Simulation summary

[r2SCAN+U+rVV10] Ag2MoCl6 (P-1): principal EFG component V_zz at the Ag site = 7.30 ×10²¹ V/m², η_Q(Ag) = 0.28, principal EFG component V_zz at the Mo site = -11.9 ×10²¹ V/m², η_Q(Mo) = 0.05, magnitude of C_Q(Mo) = 6.32 MHz, Mo NQR frequency ν_NQR (highest line) = 1.90 MHz
[DFT (r2SCAN)] Y2Pd3Si2 (C2/m): plasma frequency = 3.54 eV, Fermi-surface rms average of v_F = 4.22 ×10⁵ m/s, resistivity–mean free path product (ρλ) = 17.7 ×10⁻¹⁶ Ω m², lowest Drude plasma frequency = 2.18 eV, max. plasma freq. = 4.77 eV, ρλ along the most favorable axis = 10.2 ×10⁻¹⁶ Ω m²
[DFT (r2SCAN)] CsAsBrF3 (P-1): C44 = 5.2 GPa, C55 = 4.3 GPa, C66 = 5.7 GPa, C14 = 0.7 GPa, C15 = -1.4 GPa, C16 = 1.2 GPa
[hybrid DFT (HSE06)] CsMnPuCl6 (P312): theoretical VBM–CBM gap = 3.60 eV
[DFT (r2SCAN)] CrRh7 (Fm-3m): volume = 13.7 Å^3/atom
[DFT (r2SCAN)] Sr2Pd6SnB (R-3m): mean Bader basin volume V_Bader of Sr = 18.8 Å3, mean Bader basin volume V_Bader of Pd = 21.4 Å3, mean Bader basin volume V_Bader of Sn = 22.9 Å3, mean Bader basin volume V_Bader of B = 6.5 Å3
[DFT (r2SCAN)] Sc4CoAs (Pnma): g(E_F) = 0.45 per eV per atom
[r2SCAN+U shifted to the HSE06 gap] NaCeIn2Br6 (R3): real part of the refractive index at 589 nm with the electric field perpendicular to c = 1.86, refractive index along the c axis at 589 nm = 1.84
[DFT (r2SCAN)] Y2AgIn (Fm-3m): formation energy per atom = -0.49 eV atom⁻¹
[DFT (r2SCAN)] CaLa8Ir4 (C2/m): mean Bader effective charge Q_B of Ca = -0.07 e, mean Bader effective charge Q_B of La = 1.09 e, mean Bader effective charge Q_B of Ir = -2.16 e
[DFT (r2SCAN)] Hf2TaFe3 (P4/mmm): elastic shear modulus = 79.5 GPa, modulus of elasticity = 207 GPa, Poisson ratio (ν) = 0.30, mass per unit volume = 12.9 g/cm^3, bulk modulus (K) = 176 GPa, A^U = 0.39
[r2SCAN+rVV10] Rb4Ce3YS8 (R-3m): formation energy per atom = -2.14 eV atom⁻¹
[DFT (r2SCAN)] TaAgZn2 (P4/mmm): principal EFG component V_zz at the Ta site = 19.0 ×10²¹ V/m², η_Q(Ta) = 0.00, magnitude of C_Q(Ta) = 1457 MHz, Ta NQR frequency ν_NQR (highest line) = 312 MHz, principal EFG component V_zz at the Ag site = 3.06 ×10²¹ V/m², η_Q(Ag) = 0.00
[DFT (r2SCAN)] Y2PtCu (Pmc21): ρλ product along the least favorable axis = 24.4 ×10⁻¹⁶ Ω m²
[DFT (r2SCAN)] HfIrSn (P-62m): reflectance trough wavelength = 740 nm, minimum reflectance of the dip = 44 %
[r2SCAN+U] Rb2NaMnF6 (I4/mmm): net magnetization = 0.40 μ_B/atom
[DFT (r2SCAN)] Sc3IrIn3Sn2 (P-62m): principal EFG component V_zz at the Sc site = -1.85 ×10²¹ V/m², η_Q(Sc) = 0.19, magnitude of C_Q(Sc) = 9.83 MHz, Sc NQR frequency ν_NQR (highest line) = 2.10 MHz, principal EFG component V_zz at the In site = -15.2 ×10²¹ V/m², η_Q(In) = 0.19
[r2SCAN+U] BaLa2VO5 (Immm): volume = 15.7 Å^3/atom
[DFT (r2SCAN)] K3Pr2SmO6 (C2/m): hole effective mass at 3° from the a axis = 2.5 m_e, m_h* along b = 2.7 m_e, effective hole mass along a direction tilted 3° from the normal to the a–b plane = 9.8 m_e
[DFT (r2SCAN)] Ba2Ag (C2/m): net magnetization = 0.05 μ_B/atom
[DFT (r2SCAN)] Zr6PdGa (Pm-3): volume-normalized absorption cross section of a small nanosphere in water (400–700 nm) = 16 μm²/μm³, volume-normalized absorption cross section of a small nanosphere in water (700–1350 nm) = 3.1 μm²/μm³
[DFT (r2SCAN)] BaMgMnS3 (Cmcm): principal EFG component V_zz at the Ba site = 2.38 ×10²¹ V/m², η_Q(Ba) = 0.15, magnitude of C_Q(Ba) = 13.6 MHz, Ba NQR frequency ν_NQR (highest line) = 6.81 MHz, principal EFG component V_zz at the Mg site = 0.31 ×10²¹ V/m², η_Q(Mg) = 0.17
[DFT (r2SCAN)] MgNi2Cu3 (P6/mmm): nickel 3d occupation number per atom = 9.0, Ni 3d-band center vs. E_F (occupied states) = -1.40 eV, copper 3d occupation number per atom = 9.8, Cu 3d-band center vs. E_F (occupied states) = -3.02 eV
[DFT (r2SCAN)] Pd9Al2Sb (P4/mmm): reflectance at a wavelength of 450 nm = 63 %, reflectance at a wavelength of 550 nm = 63 %, reflectance at a wavelength of 633 nm = 64 %, reflectance at a wavelength of 650 nm = 64 %
[DFT (r2SCAN)] LaPt3Ga4 (P4/mmm): orbital-resolved DOS at E_F for La 5d (eV⁻¹ per La atom) = 0.70, orbital-resolved DOS at E_F for La 4f (eV⁻¹ per La atom) = 0.11, orbital-resolved DOS at E_F for Pt 5d (eV⁻¹ per Pt atom) = 0.27, orbital-resolved DOS at E_F for Ga 4s (eV⁻¹ per Ga atom) = 0.067, orbital-resolved DOS at E_F for Ga 4p (eV⁻¹ per Ga atom) = 0.39
[r2SCAN+rVV10] BaLaAuSe3 (P21/m): rate of change of the band gap with pressure = -22.4 meV/GPa, theoretical ∂E_g/∂(ln V) = 1.00 eV, theoretical dE_g^dir/d ln V = 0.84 eV, bulk modulus (K) = 44.6 GPa
[r2SCAN+U] Mn3(PO4)2 (P-1): hole effective mass at 6° from the a axis = 11 m_e, hole mass along an axis tilted 17° from [1−1−1] = 41 m_e
[r2SCAN+rVV10] C14H14IN3 (P-1): principal EFG component V_zz at the I site = -2.57 ×10²¹ V/m², η_Q(I) = 0.96, magnitude of C_Q(I) = 42.7 MHz, I NQR frequency ν_NQR (highest line) = 11.4 MHz
[r2SCAN+rVV10] Sr4CaY3Te8 (R-3m): bare conduction-electron plasma energy E_p = 3.37 eV, minimum principal-axis bare plasma energy ħω_p,min = 3.07 eV, lowest volume plasmon energy E_p = 1.44 eV, above-plasmon transparency window width = 1.44 eV, absorptance averaged over the solar spectrum in the opaque limit = 69 %, visible light transmittance of a 10 nm film = 86 %
[DFT (r2SCAN)] AgCd2AlS4 (I-42m): magnitude of C_Q(Al) = 0.168 MHz, Al NQR frequency ν_NQR (highest line) = 0.050 MHz, principal EFG component V_zz at the S site = -3.31 ×10²¹ V/m², η_Q(S) = 0.60, magnitude of C_Q(S) = 5.56 MHz, S NQR frequency ν_NQR (highest line) = 2.94 MHz
[DFT (r2SCAN)] RaCuO2 (Cmcm): formation energy relative to the convex hull = 0.0 meV atom⁻¹, cohesive energy of the solid = 4.51 eV atom⁻¹, mass per unit volume = 7.56 g/cm^3, formation energy per atom including spin-orbit coupling = -1.752 eV atom⁻¹
[r2SCAN+rVV10] Ac2Ni2Br (R-3m): volume = 26.4 Å^3/atom